First-principles data

formula & system & theory & remark & quadrupole coupling C_Q of ¹⁷O [MHz] \\
\hline
amorphous InGaZnO4 with a low mass density of 5.53 g cm⁻³ & O atom (bonded to 1 In, 1 Ga and 1 Zn; 3.76 Å from the defect) at interstitial H (charge -1; as H on metal; nearest metals In at 1.8 Å, In at 2.3 Å, Ga at 3.2 Å, Zn at 3.5 Å and Ga at 3.5 Å) & LAK on r2SCAN geometries & such values missed their lab check; a learned potential made the glass; usually not the lowest form at this charge & 5.24 \\
non-crystalline In-Zn oxide of metal composition In:Zn = 1:3 & O atom (bonded to 1 In and 3 Zn at 1.89 to 2.22 Å), sample 2, generated by quenching, no defect introduced & HSE06 on r2SCAN geometries & such values missed their lab check; a learned potential made the glass & 1.79 \\